Relaxed structures from a DFT study of interstitial Hf at the perfect 60° dislocation in Si (Fd-3m)

They can include metastable forms and reference structures, such as a clean host or a free molecule. Learned potentials proposed many of the starting structures, and made any amorphous part.

The defect in the dipole's cell (HfSi576, charge +1, net moment 1 μB), relaxed in r2SCAN:
577
Lattice="18.2425 -18.9558 -1.0481 21.6862 18.9558 0.6063 0 0 15.3992" pbc="T T T"
Si 23.81 -0.412 -0.209
Si 25.939 0.465 -0.2
Si 17.622 -2.761 -0.063
Si 19.825 -16.198 0.016
Si 22.111 -15.4 0.026
Si 20.049 -6.721 0.05
Si 22.262 -5.924 0.048
Si 15.473 -3.598 0.007
Si 22.108 -3.559 -0.043
Si 24.323 -2.743 -0.026
Si 15.487 -15.429 0.075
Si 15.639 -13.079 0.14
Si 22.275 -13.031 0.074
Si 24.549 -12.268 0.113
Si 17.845 -12.248 0.092
Si 17.892 -9.889 0.108
Si 24.596 -9.873 0.11
Si 20.103 -9.084 0.083
Si 13.5 -6.834 0.146
Si 26.852 -6.65 0.128
Si 15.641 -5.951 0.087
Si 11.298 -3.181 0.142
Si 13.541 -9.152 0.177
Si 26.854 -9.075 0.17
Si 29.111 -5.776 0.207
Si 29.144 -3.331 0.166
Si 11.342 -9.883 0.344
Si 10.892 -0.932 0.331
Si 31.577 -2.641 0.386
Si 9.13 -6.145 0.483
Si 38.808 -0.423 0.529
Si 32.253 -0.332 0.484
Si 34.521 0.403 0.539
Si 6.916 -6.786 0.604
Si 9.145 -3.858 0.588
Si 34.954 2.737 0.74
Si 4.995 -2.747 0.759
Si 30.795 3.842 0.903
Si 33.026 6.767 0.883
Si 5.435 -0.41 0.974
Si 7.71 0.311 1.041
Si 1.155 0.415 0.983
Si 30.811 6.128 1.001
Si 29.05 0.877 1.12
Si 8.4 2.621 1.135
Si 28.599 9.864 1.14
Si 28.643 3.131 1.295
Si 10.841 3.291 1.341
Si 10.842 5.746 1.297
Si 26.442 6.806 1.316
Si 13.093 9.059 1.322
Si 26.403 9.128 1.297
Si 24.308 13.068 1.35
Si 24.449 3.585 1.436
Si 17.675 5.914 1.428
Si 24.295 5.939 1.371
Si 13.095 6.634 1.36
Si 19.886 6.712 1.421
Si 19.839 9.075 1.399
Si 15.35 9.857 1.381
Si 22.048 9.885 1.365
Si 15.407 12.249 1.391
Si 22.101 12.243 1.395
Si 17.68 13.016 1.425
Si 24.463 15.42 1.424
Si 15.618 2.726 1.489
Si 22.301 2.748 1.521
Si 17.825 3.549 1.503
Si 17.877 15.382 1.5
Si 20.148 16.189 1.495
Si 13.973 -0.457 1.671
Si 20.535 -0.415 1.711
Si 27.184 -0.323 1.715
Si 16.111 0.39 1.656
Si 22.712 0.407 1.715
Si 18.754 -3.569 1.875
Si 25.546 -3.507 1.936
Si 14.371 -2.808 1.924
Si 20.939 -2.761 1.859
Si 16.523 -16.236 1.979
Si 18.76 -15.398 1.953
Si 18.93 -13.038 2.007
Si 21.169 -12.237 2
Si 21.22 -9.869 2.008
Si 16.796 -9.099 2.039
Si 23.458 -9.081 2.024
Si 16.737 -6.745 2.012
Si 23.42 -6.701 1.985
Si 18.922 -5.929 1.966
Si 25.656 -5.889 2.025
Si 12.362 -3.909 2.046
Si 27.794 -2.629 1.998
Si 14.576 -12.264 2.072
Si 14.612 -9.927 2.098
Si 27.976 -9.922 2.115
Si 12.436 -6.192 2.124
Si 30.24 -6.632 2.155
Si 10.238 -9.166 2.307
Si 32.528 -5.887 2.26
Si 32.658 -3.501 2.32
Si 31.162 0.703 2.285
Si 10.232 -6.865 2.368
Si 35.004 -2.764 2.369
Si 8.129 -2.952 2.549
Si 35.51 -0.433 2.46
Si 37.776 0.383 2.47
Si 5.87 -5.965 2.553
Si 5.943 -3.638 2.651
Si 33.952 3.611 2.679
Si 10.848 -0.899 2.776
Si 31.747 2.929 2.769
Si 34.056 5.941 2.779
Si 2.191 -0.396 2.911
Si 4.48 0.407 2.944
Si 8.57 -0.669 2.961
Si 4.953 2.744 3
Si 29.719 6.825 2.975
Si 29.7 9.128 3.036
Si 7.299 3.466 3.063
Si 7.42 5.858 3.095
Si 27.557 6.034 3.22
Si 9.709 6.599 3.199
Si 11.967 9.895 3.231
Si 25.315 9.93 3.217
Si 12.148 2.625 3.321
Si 27.648 3.704 3.333
Si 14.286 5.878 3.307
Si 21.004 5.921 3.349
Si 16.52 6.691 3.343
Si 23.183 6.744 3.287
Si 16.486 9.07 3.315
Si 23.136 9.094 3.28
Si 18.724 9.859 3.327
Si 18.782 12.226 3.347
Si 25.352 12.258 3.257
Si 21.021 13.031 3.335
Si 18.984 2.75 3.447
Si 25.552 2.8 3.372
Si 14.394 3.495 3.38
Si 21.166 3.562 3.425
Si 21.207 15.39 3.408
Si 23.446 16.221 3.382
Si 12.69 0.306 3.501
Si 17.217 -0.423 3.621
Si 19.379 0.404 3.606
Si 26.081 0.489 3.632
Si 23.917 -0.396 3.66
Si 15.482 -3.603 3.848
Si 22.103 -3.556 3.807
Si 17.627 -2.767 3.786
Si 24.32 -2.742 3.826
Si 19.82 -16.197 3.869
Si 15.464 -15.433 3.91
Si 22.103 -15.394 3.877
Si 22.271 -13.028 3.924
Si 17.84 -12.252 3.94
Si 20.1 -9.085 3.931
Si 20.048 -6.72 3.896
Si 15.64 -5.958 3.942
Si 22.261 -5.923 3.895
Si 11.223 -3 3.857
Si 15.629 -13.079 3.978
Si 24.545 -12.266 3.961
Si 17.888 -9.892 3.957
Si 24.592 -9.873 3.959
Si 26.849 -9.077 4.019
Si 26.839 -6.653 3.975
Si 29.09 -5.768 4.043
Si 29.077 -3.319 3.994
Si 13.544 -9.186 4.056
Si 13.513 -6.875 4.051
Si 11.338 -9.908 4.199
Si 31.503 -2.649 4.217
Si 32.057 -0.316 4.23
Si 9.141 -6.099 4.321
Si 34.399 0.407 4.341
Si 6.928 -6.76 4.447
Si 9.139 -3.8 4.414
Si 38.798 -0.429 4.387
Si 5.025 -2.748 4.626
Si 34.921 2.73 4.57
Si 33.015 6.738 4.741
Si 1.13 0.419 4.83
Si 30.799 3.776 4.775
Si 5.541 -0.422 4.863
Si 30.802 6.076 4.863
Si 7.884 0.29 4.979
Si 8.434 2.627 4.996
Si 28.605 9.887 4.985
Si 26.431 6.848 5.112
Si 26.401 9.161 5.118
Si 10.857 3.299 5.2
Si 10.848 5.749 5.152
Si 24.286 5.974 5.204
Si 13.098 6.635 5.214
Si 13.091 9.059 5.175
Si 15.347 9.859 5.233
Si 22.05 9.883 5.218
Si 22.105 12.241 5.248
Si 15.397 12.252 5.24
Si 24.316 13.063 5.208
Si 15.608 2.725 5.337
Si 28.709 2.973 5.299
Si 24.421 3.631 5.257
Si 17.673 5.909 5.279
Si 19.885 6.708 5.274
Si 19.84 9.072 5.25
Si 17.671 13.016 5.274
Si 17.839 15.382 5.337
Si 24.485 15.417 5.287
Si 20.121 16.186 5.338
Si 22.29 2.76 5.36
Si 17.822 3.542 5.355
Si 13.842 -0.503 5.495
Si 20.538 -0.411 5.541
Si 16.009 0.377 5.492
Si 22.699 0.418 5.522
Si 27.235 -0.327 5.622
Si 18.746 -3.573 5.723
Si 20.923 -2.758 5.7
Si 16.497 -16.235 5.823
Si 18.744 -15.403 5.802
Si 23.411 -6.705 5.836
Si 18.927 -5.93 5.817
Si 12.293 -3.741 5.81
Si 25.525 -3.512 5.791
Si 14.378 -2.811 5.762
Si 18.921 -13.043 5.857
Si 14.592 -12.28 5.928
Si 21.163 -12.241 5.852
Si 21.214 -9.873 5.859
Si 16.799 -9.098 5.89
Si 23.453 -9.085 5.875
Si 16.744 -6.743 5.863
Si 12.389 -6.066 5.94
Si 25.646 -5.892 5.876
Si 27.768 -2.645 5.864
Si 14.628 -9.954 5.958
Si 27.975 -9.915 5.965
Si 30.227 -6.61 6
Si 10.243 -9.148 6.148
Si 32.517 -5.872 6.106
Si 10.224 -6.844 6.208
Si 32.628 -3.481 6.161
Si 34.978 -2.758 6.213
Si 35.43 -0.419 6.279
Si 37.73 0.385 6.307
Si 31.361 0.643 6.251
Si 5.888 -5.959 6.408
Si 8.192 -2.951 6.423
Si 29.078 0.86 6.363
Si 5.989 -3.629 6.516
Si 33.995 3.617 6.542
Si 31.81 2.923 6.64
Si 34.071 5.944 6.635
Si 2.174 -0.394 6.735
Si 4.443 0.418 6.751
Si 4.954 2.749 6.84
Si 29.714 6.843 6.816
Si 8.772 -0.726 6.919
Si 7.301 3.481 6.903
Si 7.419 5.868 6.941
Si 29.707 9.145 6.879
Si 27.509 6.175 7.046
Si 9.708 6.607 7.048
Si 27.571 3.892 7.106
Si 23.192 6.746 7.143
Si 23.142 9.095 7.134
Si 11.963 9.909 7.079
Si 25.33 9.91 7.075
Si 25.369 12.247 7.112
Si 12.151 2.594 7.18
Si 25.515 2.88 7.183
Si 14.391 3.483 7.234
Si 14.283 5.869 7.159
Si 21.012 5.921 7.201
Si 16.517 6.687 7.193
Si 16.483 9.067 7.163
Si 18.721 9.857 7.175
Si 18.778 12.224 7.192
Si 21.016 13.028 7.182
Si 21.191 15.387 7.245
Si 23.427 16.224 7.218
Si 18.99 2.75 7.299
Si 21.173 3.561 7.28
Si 17.217 -0.419 7.44
Si 12.753 0.279 7.424
Si 19.393 0.403 7.442
Si 25.894 0.558 7.354
Si 23.8 -0.393 7.49
Si 22.073 -3.554 7.644
Si 17.623 -2.762 7.634
Si 19.823 -16.2 7.713
Si 22.109 -15.401 7.725
Si 20.045 -6.722 7.75
Si 22.255 -5.92 7.745
Si 15.474 -3.599 7.705
Si 24.272 -2.736 7.658
Si 15.471 -15.436 7.777
Si 15.631 -13.085 7.84
Si 22.274 -13.032 7.773
Si 17.839 -12.252 7.793
Si 24.548 -12.269 7.813
Si 17.887 -9.892 7.809
Si 24.593 -9.873 7.81
Si 20.099 -9.085 7.783
Si 13.498 -6.839 7.846
Si 26.836 -6.646 7.826
Si 15.639 -5.953 7.787
Si 11.302 -3.18 7.842
Si 13.537 -9.158 7.877
Si 26.848 -9.072 7.87
Si 29.086 -5.755 7.901
Si 29.058 -3.297 7.866
Si 11.337 -9.892 8.044
Si 10.895 -0.932 8.031
Si 31.508 -2.649 8.098
Si 9.132 -6.143 8.183
Si 38.798 -0.425 8.218
Si 32.163 -0.341 8.199
Si 6.918 -6.783 8.304
Si 9.148 -3.857 8.289
Si 34.458 0.399 8.252
Si 34.933 2.729 8.441
Si 4.997 -2.746 8.457
Si 30.785 3.805 8.602
Si 33.018 6.755 8.583
Si 5.439 -0.41 8.672
Si 7.713 0.311 8.741
Si 1.149 0.413 8.677
Si 30.805 6.101 8.704
Si 28.937 0.891 8.825
Si 8.401 2.621 8.835
Si 28.6 9.867 8.838
Si 28.614 3.151 9.028
Si 10.842 3.291 9.042
Si 10.842 5.746 8.997
Si 26.435 6.825 9.017
Si 13.091 9.061 9.018
Si 26.4 9.142 8.998
Si 24.309 13.067 9.047
Si 24.434 3.621 9.127
Si 17.676 5.914 9.127
Si 24.285 5.965 9.069
Si 13.095 6.635 9.06
Si 19.887 6.712 9.121
Si 19.839 9.075 9.098
Si 15.347 9.862 9.078
Si 22.049 9.883 9.068
Si 22.102 12.24 9.094
Si 15.399 12.257 9.081
Si 17.673 13.019 9.118
Si 24.465 15.418 9.12
Si 15.62 2.725 9.19
Si 22.298 2.758 9.222
Si 17.827 3.548 9.204
Si 17.843 15.387 9.173
Si 20.127 16.188 9.181
Si 26.974 -0.312 9.273
Si 13.975 -0.458 9.372
Si 20.535 -0.409 9.414
Si 16.113 0.389 9.357
Si 22.712 0.418 9.417
Si 18.761 -15.397 9.649
Si 18.75 -3.568 9.577
Si 25.45 -3.486 9.616
Si 14.376 -2.808 9.625
Si 20.932 -2.756 9.561
Si 27.608 -2.528 9.605
Si 16.524 -16.236 9.674
Si 18.93 -13.037 9.705
Si 21.17 -12.235 9.699
Si 21.22 -9.867 9.707
Si 16.791 -9.102 9.738
Si 23.457 -9.075 9.723
Si 16.735 -6.748 9.712
Si 23.415 -6.694 9.684
Si 18.919 -5.928 9.667
Si 25.648 -5.869 9.722
Si 12.365 -3.909 9.747
Si 14.566 -12.274 9.773
Si 14.606 -9.934 9.798
Si 27.977 -9.916 9.812
Si 30.246 -6.618 9.834
Si 12.437 -6.192 9.823
Si 10.238 -9.165 10.006
Si 32.535 -5.881 9.959
Si 32.662 -3.495 10.011
Si 10.232 -6.865 10.068
Si 35.006 -2.764 10.062
Si 35.51 -0.433 10.144
Si 31.081 0.662 10.058
Si 8.129 -2.951 10.249
Si 37.778 0.383 10.161
Si 5.869 -5.963 10.252
Si 5.943 -3.637 10.35
Si 33.929 3.589 10.383
Si 10.848 -0.9 10.476
Si 31.711 2.904 10.496
Si 34.042 5.925 10.481
Si 2.193 -0.398 10.602
Si 4.481 0.406 10.64
Si 8.571 -0.669 10.661
Si 4.954 2.744 10.697
Si 29.716 6.826 10.672
Si 29.7 9.129 10.734
Si 7.301 3.467 10.762
Si 7.421 5.86 10.794
Si 27.546 6.063 10.924
Si 9.71 6.602 10.899
Si 11.968 9.902 10.926
Si 25.311 9.936 10.92
Si 12.149 2.625 11.021
Si 25.546 2.823 11.043
Si 27.633 3.741 11.048
Si 14.287 5.878 11.005
Si 16.521 6.692 11.041
Si 23.184 6.74 11
Si 16.486 9.072 11.011
Si 23.136 9.092 10.987
Si 18.725 9.86 11.024
Si 18.782 12.228 11.039
Si 25.35 12.262 10.958
Si 21.021 13.03 11.032
Si 18.986 2.75 11.15
Si 14.395 3.495 11.08
Si 21.166 3.564 11.129
Si 21.004 5.922 11.051
Si 21.2 15.39 11.094
Si 23.442 16.22 11.074
Si 12.691 0.306 11.201
Si 17.219 -0.424 11.324
Si 19.381 0.404 11.311
Si 26.073 0.523 11.305
Hf 28.798 -0.802 11.359
Si 23.921 -0.392 11.365
Si 22.093 -3.549 11.515
Si 17.631 -2.767 11.493
Si 24.307 -2.737 11.543
Si 19.825 -16.195 11.564
Si 15.478 -15.424 11.607
Si 22.108 -15.39 11.574
Si 22.276 -13.023 11.622
Si 17.844 -12.248 11.638
Si 20.102 -9.081 11.631
Si 20.049 -6.717 11.597
Si 15.64 -5.958 11.642
Si 22.262 -5.916 11.596
Si 15.485 -3.603 11.551
Si 11.223 -3 11.556
Si 15.635 -13.072 11.677
Si 24.55 -12.258 11.659
Si 17.89 -9.888 11.656
Si 24.599 -9.861 11.656
Si 26.86 -9.06 11.716
Si 26.847 -6.624 11.67
Si 29.123 -5.773 11.741
Si 13.542 -9.187 11.756
Si 13.512 -6.876 11.75
Si 29.282 -3.333 11.783
Si 11.336 -9.91 11.898
Si 9.139 -6.098 12.02
Si 31.652 -2.656 11.997
Si 32.125 -0.311 11.98
Si 34.463 0.42 12.049
Si 6.926 -6.758 12.145
Si 9.138 -3.799 12.113
Si 38.811 -0.429 12.074
Si 5.021 -2.748 12.324
Si 34.938 2.743 12.272
Si 33.01 6.736 12.441
Si 1.139 0.42 12.522
Si 30.784 3.78 12.489
Si 5.539 -0.422 12.562
Si 30.794 6.081 12.563
Si 7.882 0.29 12.678
Si 8.434 2.627 12.695
Si 28.602 9.889 12.682
Si 26.423 6.857 12.819
Si 26.396 9.169 12.822
Si 10.857 3.299 12.899
Si 10.848 5.75 12.85
Si 24.293 5.947 12.912
Si 13.099 6.636 12.911
Si 13.095 9.061 12.87
Si 15.351 9.858 12.93
Si 22.05 9.882 12.922
Si 15.407 12.25 12.935
Si 22.103 12.242 12.948
Si 24.314 13.064 12.91
Si 15.608 2.725 13.038
Si 28.7 2.948 12.982
Si 24.437 3.591 12.973
Si 17.673 5.91 12.979
Si 19.885 6.709 12.975
Si 19.839 9.074 12.95
Si 17.679 13.015 12.97
Si 17.855 15.379 13.027
Si 24.48 15.419 12.984
Si 20.132 16.186 13.03
Si 22.292 2.758 13.062
Si 17.823 3.542 13.056
Si 13.842 -0.503 13.195
Si 20.546 -0.413 13.244
Si 16.008 0.377 13.192
Si 22.709 0.418 13.229
Si 18.753 -3.571 13.432
Si 20.933 -2.759 13.417
Si 27.193 -0.395 13.389
Si 16.512 -16.228 13.521
Si 18.755 -15.398 13.5
Si 21.169 -12.237 13.55
Si 23.419 -6.698 13.534
Si 18.929 -5.929 13.518
Si 12.292 -3.741 13.51
Si 25.554 -3.508 13.482
Si 14.377 -2.812 13.463
Si 18.928 -13.038 13.555
Si 14.599 -12.273 13.627
Si 21.219 -9.868 13.557
Si 16.803 -9.094 13.589
Si 23.46 -9.079 13.574
Si 16.746 -6.74 13.563
Si 12.388 -6.066 13.639
Si 25.66 -5.888 13.58
Si 27.831 -2.687 13.612
Si 14.631 -9.948 13.658
Si 27.981 -9.909 13.662
Si 30.253 -6.613 13.705
Si 10.241 -9.149 13.846
Si 32.547 -5.875 13.809
Si 10.223 -6.845 13.907
Si 32.749 -3.49 13.909
Si 35.059 -2.759 13.932
Si 35.492 -0.419 13.98
Si 37.771 0.39 14.001
Si 31.418 0.671 13.968
Si 29.117 0.84 14.037
Si 5.886 -5.96 14.108
Si 8.188 -2.952 14.122
Si 5.985 -3.629 14.215
Si 34.014 3.63 14.243
Si 31.824 2.957 14.349
Si 34.078 5.954 14.334
Si 2.173 -0.393 14.434
Si 4.442 0.418 14.45
Si 4.954 2.75 14.539
Si 29.707 6.847 14.514
Si 8.769 -0.727 14.619
Si 7.301 3.483 14.602
Si 7.421 5.871 14.639
Si 29.701 9.148 14.575
Si 27.507 6.158 14.737
Si 9.711 6.61 14.746
Si 27.572 3.87 14.799
Si 23.198 6.731 14.847
Si 23.144 9.086 14.836
Si 11.973 9.906 14.776
Si 25.329 9.91 14.78
Si 25.366 12.248 14.815
Si 12.149 2.594 14.879
Si 25.544 2.809 14.902
Si 14.39 3.484 14.933
Si 14.282 5.87 14.857
Si 21.013 5.918 14.902
Si 16.516 6.687 14.892
Si 16.484 9.066 14.862
Si 18.721 9.857 14.875
Si 18.78 12.224 14.893
Si 21.016 13.03 14.882
Si 21.193 15.389 14.945
Si 23.428 16.225 14.918
Si 18.991 2.749 14.999
Si 21.175 3.558 14.982
Si 17.218 -0.419 15.139
Si 12.75 0.279 15.123
Si 19.394 0.402 15.141
